compound & case & functional & remark & fraction of the band's vibrational character from the assigned motion [%] \\
\hline
hydroxylated α-cristobalite SiO$_2$(101) (single silanols, 4.9 OH/nm²) & band of the rock of CH2 bonded to C and Si (mixed with the rock of CH3 bonded to C; rock of CH2 bonded to two C; one mode per cell) at the reacting site after the step O-H* + Si(nPr)Cl3 → O-Si(nPr)Cl2* + HCl, A$_{cell}$ = 1.6 nm² & r2SCAN+rVV10 & the product may have lower forms & 28 \\